DFT results

CsLi3Zn2Se4 (space group I-4m2); DFT (r2SCAN); magnetic moment per atom: 0.00 Bohr magnetons per atom
LiMoTeS (space group F-43m); DFT (r2SCAN); magnetic moment per atom: 0.00 Bohr magnetons per atom
LuPd2Si (space group Pnma); DFT-PBE; magnetic moment per atom: 0.00 Bohr magnetons per atom
Cs3 K1 Te1 (space group Pm$\bar{3}$m, #221); DFT-PBE; magnetic moment per atom: 0.00 Bohr magnetons per atom
Cu1 Ni1 Si1 (space group P6$_3$/mmc, #194); DFT (r2SCAN); magnetic moment per atom: 0.00 Bohr magnetons per atom
MgNiAl2 (space group Fm-3m); DFT-PBE; magnetic moment per atom: 0.00 Bohr magnetons per atom
B1 La1 N1 (space group Cmcm, #63); DFT (r2SCAN); magnetic moment per atom: 0.00 Bohr magnetons per atom
Ge1 O2 Se1 Sr1 (space group Cm, #8); r2SCAN+rVV10; magnetic moment per atom: 0.00 Bohr magnetons per atom
Cu3 Er3 Sb4 (space group I$\bar{4}$3d, #220); DFT (r2SCAN) (remark: 4f moments left out); magnetic moment per atom: 0.00 Bohr magnetons per atom
ordered Ta$_{0.5}$Nb$_{0.5}$SCl$_3$ (space group P$\bar{1}$, #2); r2SCAN+rVV10; magnetic moment per atom: 0.00 Bohr magnetons per atom
In1 Li1 Mg2 (space group Fm$\bar{3}$m, #225); DFT (r2SCAN); magnetic moment per atom: 0.00 Bohr magnetons per atom
Al1 Be1 Pt6 (space group Fm$\bar{3}$m, #225); DFT (r2SCAN); magnetic moment per atom: 0.00 Bohr magnetons per atom
ordered Sr$_{0.5}$Ca$_{0.5}$Si$_2$ (space group I$\bar{4}$m2, #119); DFT (r2SCAN); magnetic moment per atom: 0.00 Bohr magnetons per atom
Cr1 La2 O6 (space group C2/c, #15); DFT-PBE; magnetic moment per atom: 0.00 Bohr magnetons per atom
Rb$_3$AuO (rubidium auride oxide) (space group Cmcm, #63); DFT (r2SCAN); magnetic moment per atom: 0.00 Bohr magnetons per atom
ordered In$_{1.5}$Al$_{0.5}$HTe$_2$ (space group P2/m, #10); DFT (r2SCAN); magnetic moment per atom: 0.00 Bohr magnetons per atom
Ag1 Fe4 K1 O8 (space group R3m, #160); r2SCAN+U (remark: the magnetic order is undecided); magnetic moment per atom: 0.00 Bohr magnetons per atom
Cl3 Cu2 Rb1 (space group Cmcm, #63); hybrid DFT (HSE06); magnetic moment per atom: 0.00 Bohr magnetons per atom
Au1 F1 Hg2 Te2 (space group P2$_1$, #4); r2SCAN+D4; magnetic moment per atom: 0.00 Bohr magnetons per atom
Ag2ZnSe2 (space group P-4m2); r2SCAN+rVV10; magnetic moment per atom: 0.00 Bohr magnetons per atom
Cu1 Li5 S3 (space group Imm2, #44); DFT (r2SCAN); magnetic moment per atom: 0.00 Bohr magnetons per atom
As3 B6 Be1 (space group R$\bar{3}$, #148); DFT (r2SCAN); magnetic moment per atom: 0.00 Bohr magnetons per atom
YCu4Fe3O12 (space group Im-3); DFT (r2SCAN); magnetic moment per atom: 0.37 Bohr magnetons per atom
NaYNiWO6 (space group P21); r2SCAN+U; magnetic moment per atom: 0.00 Bohr magnetons per atom